The etch step (*O)SiF3 + H(g) → *O• + SiHF3(g) (H• breaking the last Si-O back bond, from the Si side; once the site has reacted with 1 HF) on low-quartz SiO2 (0001) surface capped with F at 9.7 atoms per nm² (periodic slab with a lateral area of 1.44 nm²) was studied in r2SCAN+rVV10 (remark: this method missed its lab check on barriers; a lower path may exist; semilocal DFT tends to lower or remove radicals' barriers), where its E_act (adsorbed reactants → TS) equals 2.08 eV, its relative TS energy (separated reactants = 0) equals 2.04 eV, its reverse barrier height measured from the adsorbed product state equals 0.44 eV and its effective activation energy Ea,eff (largest rise from any state to any subsequent state, desorption included) equals 2.13 eV.